{"compound": "Si4C (110)", "space_group": "I41/amd, #141", "system": "9.9 Å film", "method": "r2SCAN meta-GGA", "density of states within about 0.2 eV of the Fermi level [states/eV per atom]": 0.195}
{"compound": "In3AuSr2", "space_group": "Cm, #8", "method": "r2SCAN+SOC", "density of states within about 0.2 eV of the Fermi level [states/eV per atom]": 0.451}
{"compound": "CuAu2Y3Mg3", "space_group": "P-62m, #189", "method": "DFT (PBEsol)", "density of states within about 0.2 eV of the Fermi level [states/eV per atom]": 0.779}
{"compound": "ZrAuInTe3 (010)", "space_group": "Cmcm, #63", "system": "14.9 Å film", "method": "SG4", "density of states within about 0.2 eV of the Fermi level [states/eV per atom]": 0.154}
{"compound": "Ni3LaSi2 (10-10)", "space_group": "P63/mmc, #194", "system": "10.2 Å film", "method": "DFT (PBEsol)", "density of states within about 0.2 eV of the Fermi level [states/eV per atom]": 0.674}
{"compound": "Zn2Pt2Ba (100)", "space_group": "I4/mmm, #139", "system": "6.5 Å film", "method": "r2SCAN+SOC", "remark": "doubtful", "density of states within about 0.2 eV of the Fermi level [states/eV per atom]": 0.305}
{"compound": "AlAg2Te3 (010)", "space_group": "Cc, #9", "system": "6.6 Å film", "method": "DFT (PBEsol)", "density of states within about 0.2 eV of the Fermi level [states/eV per atom]": 0.776}
{"compound": "L1₂-ordered AgPt3 (311)", "system": "4.8 Å film", "method": "r2SCAN+SOC", "density of states within about 0.2 eV of the Fermi level [states/eV per atom]": 1.075}
{"compound": "Zn2Ir3 (10-11)", "space_group": "R-3m, #166", "system": "4.7 Å film", "method": "r2SCAN meta-GGA", "density of states within about 0.2 eV of the Fermi level [states/eV per atom]": 1.248}
{"compound": "Mo2ReSSe5", "space_group": "Cm", "system": "sheet, 2 layers", "method": "rVV10", "density of states within about 0.2 eV of the Fermi level [states/eV per atom]": 0.573}
{"compound": "Ni5Fe4", "space_group": "I4/mmm, #139", "method": "HSE06 hybrid DFT", "density of states within about 0.2 eV of the Fermi level [states/eV per atom]": 0.384, "spin polarisation near the Fermi level [%]": -46.77, "largest spin moment on one atom [μB]": 3.309}
{"compound": "InCoIrHf (110)", "space_group": "F-43m, #216", "system": "4.5 Å film", "method": "DFT (PBEsol)", "remark": "doubtful", "density of states within about 0.2 eV of the Fermi level [states/eV per atom]": 0.545}
{"compound": "AgInSn", "space_group": "R3m", "system": "(11-20) surface, 5.0 Å film", "method": "DFT (PBEsol)", "remark": "doubtful", "density of states within about 0.2 eV of the Fermi level [states/eV per atom]": 0.535}
{"compound": "Fr3Bi", "space_group": "Fm-3m", "method": "BEEF-vdW", "remark": "doubtful", "density of states within about 0.2 eV of the Fermi level [states/eV per atom]": 0.401}
{"compound": "AlPd2Sr (010)", "space_group": "Pmmn, #59", "system": "13.8 Å film", "method": "mBEEF", "remark": "doubtful", "density of states within about 0.2 eV of the Fermi level [states/eV per atom]": 0.370}
{"compound": "La3IrNi2Sn3", "space_group": "P-62m", "method": "r2SCAN meta-GGA", "density of states within about 0.2 eV of the Fermi level [states/eV per atom]": 0.410}